First-principles data

tantalum platinum silicide TaPtSi (Pnma), biaxial ε$_∥$ = -0.75%, (001) plane; HSE12; density of states within about 0.4 eV of the Fermi level 0.363 states/eV per atom; energy relative to the unstrained cell 1.810 meV/atom; mean in-plane stress, positive in tension -2.569 GPa
intermetallic Pd$_5$Bi (Cmme); vdW-DF3-opt1; density of states within about 0.4 eV of the Fermi level 0.822 states/eV per atom
Pd8Sn3 (C2/m), +3% uniaxial strain along [100]; DFT-PBEsol (remark: doubtful: the average over energy may be far from the value at the Fermi level itself, and can even change the other way); density of states within about 0.4 eV of the Fermi level 0.460 states/eV per atom
scandium zirconium phosphide Sc$_8$ZrP$_6$ (R$\bar{3}$), external pressure of 1.5 GPa; TASK; density of states within about 0.4 eV of the Fermi level 0.390 states/eV per atom